Calculated properties

crystal  system  theory  remark  initial-state energy relative to the isolated neutral passivated site and gas-phase H2 [eV]
near-interface O dangling bond back-bonded to two Al for amorphous Al2O3 on monolayer MoS2  1.7 Å into the amorphous Al2O3 from interface 1, total charge 0, reaction: O-H + H′2 → O-H′ + HH′  HISS  one path at one site in one model; an end point may not be fully relaxed; the path dips below its start; not checked against measurements  0.25